Calculated properties

| crystal | space group | system | functional | remark | result |
|---|---|---|---|---|---|
| zincblende SiGe | - | F–B complex (F<sub>i</sub>–B<sub>Si</sub>), an ordered alloy, charge -1, spin 1/2, about C3v symmetry, nucleus: Si with 4 Ge at 2.36 to 2.40 Å, 2.36 Å from the atom with the most spin, mean of 3 alike | HSE06 | this charge is never the stable one; probably depends on the cell's size; the isotropic part lacks core polarization | principal ²⁹Si hyperfine value (smallest in size) -69.3 MHz; principal ²⁹Si hyperfine value (middle in size) -69.6 MHz; principal ²⁹Si hyperfine value (largest in size) -76.4 MHz |
| gas-phase formation of NbHBr<sub>4</sub> and SiHBrCl<sub>2</sub> from NbBr<sub>5</sub> and SiH<sub>2</sub>Cl<sub>2</sub> via ligand exchange | - | - | r²SCAN-D4//ωB97X-D3(BJ) | not checked against measurements | activation enthalpy at 298 K (from separated reactants, singlet path) 61.7 kJ/mol |
| a-Ga-Zn-O (cation ratio Ga:Zn = 1:2) | - | O atom (neighbours Ga at 1.83 Å (which has 4 O), Ga at 1.99 Å (5 O), Zn at 2.05 Å (4 O), Zn at 2.43 Å (5 O)), sample 6, generated by quenching, no defect introduced, smeared by 1 eV, energy axis anchored to the peak position measured for ZnO | r²SCAN with half a core hole | not checked against measurements; a learned potential made the glass | peak cross-section of the O K-edge absorption (1st of 2 peaks) 1.15 Mb; peak cross-section of the O K-edge absorption (2nd of 2 peaks) 0.75 Mb |
| interstitial O near the interface of SiO2 on Si0.75Ge0.25(001) strained to Si | - | 3.7 Å into the amorphous SiO2 from interface 2, bonded to 1 O + 1 Si at charge 0, bonded to 2 Si at charge -2 | HISS | one site in one model; shallow levels aren't counted; the defect moves or rebonds away from this site; its depth differs with its charge | stable charge with the Fermi level at the VBM of Si0.75Ge0.25 0.00 e; stable charge with the Fermi level at the CBM of Si0.75Ge0.25 -2 e |
| initially bare monoclinic HfO2(-111), then modified (O replaced by 2 Cl: 5.3 per nm²) | - | recoil ejection of HfCl2 from the surface, kick along the outward normal to the group HfCl2 as a whole with ligands that it shared with its neighbours, which has 4 Hf-O and 2 Cl-Hf bonds to the surface and whose Hf lies 5.73 Å below the highest atom, 1.31 nm² cell at 0 K | r²SCAN molecular dynamics | not checked against measurements; may be off, as the trajectory didn't conserve energy well; it probably has to squeeze past another atom; the threshold for a recoil of one of its atoms alone could be quite different | threshold recoil energy (at which the Hf leaves as HfCl2O) 19.1 eV |
| InAlP<sub>2</sub> | No. 115 | Pt atom occupying an Al lattice site | DD-RSH-CAM | spin-orbit coupling matters here, and is left out; less sure for a partly filled d or f shell | transition level above valence band (+1/0) 0.47 eV; transition level below conduction band (+1/0) 1.90 eV; transition level above valence band (0/-1) 0.96 eV; transition level below conduction band (0/-1) 1.42 eV; transition level above valence band (-1/-2) 1.87 eV; transition level below conduction band (-1/-2) 0.51 eV |
| I-terminated Ge(100)-(2×1) (one I per dimer atom) | - | etch step (*Ge)2(*GeI)GeI + I2(g) → (*Ge)(*GeI)GeI2 + *GeI (I2 breaking the Ge-Ge back bond), periodic slab with a lateral area of 1.28 nm² | RPBE//r²SCAN+rVV10 | not checked against measurements | adsorption energy before reaction (negative if bound) 0.07 eV; reaction energy (from the separated reactants to the product) 2.98 eV |
| gaseous Rh(MeCp)(CO)2 | - | name: dicarbonyl(methylcyclopentadienyl)rhodium | G0W0@ωB97X-D3(BJ)//ωB97X-D3(BJ) | not checked against measurements | binding energy of occupied level 7 (counted from the highest, with levels of like energy grouped) 13.0 eV; binding energy of occupied level 8 (counted from the highest, with levels of like energy grouped) 13.2 eV; binding energy of occupied level 9 (counted from the highest, with levels of like energy grouped) 13.7 eV; binding energy of occupied level 10 (counted from the highest, with levels of like energy grouped) 14.3 eV; binding energy of occupied level 11 (counted from the highest, with levels of like energy grouped) 14.8 eV; binding energy of occupied level 12 (counted from the highest, with levels of like energy grouped) 15.4 eV |
| aqueous cleavage of the Sn-O bond of Sn(OH)3-OSn(OH)2CH3 (a cluster model of a tin-oxo resist) by acid hydrolysis with H3O⁺ | - | explicit solvation by 3 extra waters, 1 molar etchant, hydrolytic mechanism | ωB97M-V/C-PCM//B3LYP-D4 | this method missed its lab check; the metal has fewer neighbors than in many solids, so may react far more easily than its film; the metal may hold too few waters; ωB97M-V's barriers on metals are below measured ones; forms with a further bridge, which can be much lower, were left out | Gibbs energy barrier at 25 °C (largest rise from the reactants or any minimum reached first) 39.5 kJ/mol; log10 of the Eyring rate per bond in s⁻¹ (25 °C, 1 mol/L of etchant) 5.9 |
| Ni<sub>2</sub>Al<sub>3</sub> | No. 164 | S at an interstitial site, ground-state site, S displaces host Ni from its site, 7-fold Al coordination, ejected Ni off the lattice, S from gaseous S<sub>2</sub> | RPBE on rescaled r²SCAN geometries | not checked against measurements; the lowest interstitial has a host atom off its site, which may take a high barrier to reach; in the undisturbed crystal it would dissolve less, bind to vacancies more strongly and perhaps move faster | solution energy (without zero-point energy) 0.80 eV; solution energy (with zero-point energy from r2SCAN) 0.83 eV |
| Ge vacancy near the interface of pseudomorphic Si<sub>0.5</sub>Ge<sub>0.5</sub> on Si(001) | - | 7.7 Å into Si<sub>0.5</sub>Ge<sub>0.5</sub> from interface 1, 3 Ge/1 Si-bonded site, E<sub>F</sub> at VBM(Si<sub>0.5</sub>Ge<sub>0.5</sub>), Ge reservoir | r2SCAN | one site in one model; the defect moves or rebonds away from this site; not checked against measurements | formation energy (charge -2) 3.08 eV |
| a single Pt adatom on Al(100) | - | - | PBEsol | the same calculation in r2SCAN+rVV10 missed its lab check on barriers; the adatom is partly embedded, or the surface buckles under it | hopping diffusion barrier in the easiest direction 2.332 eV |
| OH-terminated α-cristobalite SiO<sub>2</sub>(101) bearing 4.9 single Si–OH groups per square nanometer | - | surface O atom (bonded to Si, and to Zn of the adsorbate; 0.4 Å below the adsorbate-free surface's top heavy atom) beside the adsorbed product of the step O-ZnCl* + H → O-Zn* + HCl (earlier: ZnCl2 binds at O-H and loses Cl as HCl), coverage 0.61 × 10¹⁴ cm⁻² | HSE06 ΔSCF on r²SCAN+rVV10 geometries | its lab check passed, but had no case like this; the product may have lower forms | core-level O 1s binding energy (from the vacuum level of the adsorbate-free surface, calibrated to one measured line) 536.28 eV; core-level O 1s binding-energy shift (relative to the substrate's own line) -1.67 eV |
| oxygen interstitial close to the amorphous HfO<sub>2</sub>/amorphous Al<sub>2</sub>O<sub>3</sub> interface | - | a-HfO<sub>2</sub>, 3.1 Å from interface 1, neighbours 2 Hf + 1 O at q = +2, 3 Hf at q = -2, E<sub>F</sub> = VBM of a-HfO<sub>2</sub>, μ from the O<sub>2</sub> molecule | HISS | one site in one model; includes a wider rearrangement of the stack; the defect moves or rebonds away from this site; not converged with the cell's size; not checked against measurements | formation energy (charge 0) 0.66 eV; formation energy (charge -1) 3.12 eV |
| free-standing (101) slab of tetragonal (P42/nmc) ZrO<sub>2</sub> with 6 cation layers | - | hkl for a, b, c = 3.6, 3.6, 5.2 Å, (1×2) lateral supercell, no adsorbates, 2 La_Zr and 1 V_O in each 91 Å² surface cell, dopants in cation layer 1 | PBEsol on r²SCAN+rVV10 geometries | not checked against measurements | solution energy (taking up hexagonal La2O3 and giving off monoclinic ZrO2) -1.341 eV per La; change on doping in the vacuum-level step (face near the dopants minus far face) -0.64 eV |
| gas-phase dissociation MnCp(CO)2(PH3) → MnCp(CO)(PH3) + CO | - | - | B2GP-PLYP-D3(BJ)//ωB97X-D3(BJ) | not checked against measurements; the double hybrid and the other functionals disagree; a ground state's spin is unsure; spin-contaminated | bond dissociation energy at 0 K 3.64 eV |
| amorphous Ru<sub>46</sub>W<sub>28</sub>N<sub>26</sub> with one added Li atom | - | relaxed from the largest voids, site-averaged | PBEsol on r²SCAN geometries | not checked against measurements; a learned potential made the glass; the glass settled further at some sites | solution energy (against bulk Li) -0.93 eV |
| Me-amd adsorbed on Al/Ru-terminated RuAl(110) | - | Me-amd: N,N'-dimethylacetamidinate | rev-vdW-DF2 | - | net Bader charge on the adsorbate -0.40 e; work function change on adsorption (one adsorbate per 1.01 nm²) -1.11 eV; highest harmonic wavenumber of the adsorbate 3068 cm-1 |
| elementary step Zn(C<sub>2</sub>H<sub>5</sub>)<sub>2</sub>F* + * → Zn(C<sub>2</sub>H<sub>5</sub>)<sub>2</sub>* + F* on W(110) | - | - | harmonic transition-state theory on rev-vdW-DF2 | this method missed its lab check on barriers; further bonds break past the saddle | log10 of the backward rate constant in s⁻¹ (300 °C, per site at unit coverages) 11.0 |
| wurtzite GaN | - | N–Sc complex (N<sub>i</sub>–Sc<sub>Ga</sub>), charge 0, spin 1/2, about C1 symmetry, nucleus: Ga with 4 N at 1.92 to 1.94 Å, 2.75 Å from the atom with the most spin | HSE06 | the isotropic part lacks core polarization | isotropic ⁶⁹Ga hyperfine coupling a 164 MHz; axial ⁶⁹Ga hyperfine coupling b (A∥ = a + 2b) 18.1 MHz |
| transition state of the gas-phase abstraction Al(CH3CH(CH3)O)(CH3)2 + NH2 → Al(CH3CH(CH3)O)(CH2)(CH3) + NH3 | - | on the doublet surface | ωB97X-D3(BJ) | - | magnitude of the imaginary frequency 1472 cm-1; Al-N distance (additional bond between the two reactants) 1.91 Å; Al-N Mayer bond order (additional bond between the two reactants) 0.75; total Hirshfeld charge on the first reactant's atoms 0.05 e; net spin population on the first reactant's atoms 0.91 |
| ferroelectric LiNbO<sub>3</sub> | No. 161 | Pt atom occupying a Li lattice site | r2SCAN | this charge state isn't settled | distance from the Pt atom to its nearest neighbour, O (charge +6) 1.91 Å; displacement of the Pt atom from the lattice site (charge +6) 0.21 Å |
| bilayer of HfSSe (S-Hf-Se from the bottom) sliding from AbC AcB to AbC BaC stacking | - | stacking order: bottom → top, anions: uppercase | rev-vdW-DF2 | not checked against measurements; sensitive to the choice of valence shells | interlayer binding energy (in AbC BaC stacking) 18.19 meV/Å²; sliding barrier (out of AbC BaC stacking) 14.34 meV per unit cell; sliding barrier per area (out of AbC BaC stacking) 1.226 meV/Å²; sliding barrier (out of AbC AcB stacking) 10.20 meV per unit cell; peak interlayer shear stress (out of AbC BaC stacking) 272 MPa |
| amorphous In-Ga-Zn oxide (In:Ga:Zn = 1:3:6) | - | O atom (bonded to 1 In, 1 Ga and 2 Zn; to 1 Ga and 2 Zn without the defect; 3.56 Å from the defect) at interstitial H (charge -1; as a hydroxyl; nearest metals Zn at 2.5 Å, Zn at 2.6 Å, In at 2.7 Å, In at 2.8 Å and In at 3.1 Å) | HSE06 on r²SCAN geometries | such values missed their lab check; a learned potential made the glass; metals trap two of the electrons, and in HSE06 such forms are almost never as stable as charge +1 | quadrupole coupling C_Q of ¹⁷O 3.05 MHz |